Calculated properties

Compound & System & Functional & Remark & Segregation energy from a substitutional site in bulk IrAl (negative if bound) [eV] \\
\hline
substitutional Cl at the Ir site of the Σ5 (310)[001] symmetric tilt grain boundary in CsCl-type IrAl & solute swapped for an Ir atom 0.8 Å from the plane of the boundary, one per 0.85 nm² of boundary area & r²SCAN & not checked against measurements & -2.03 \\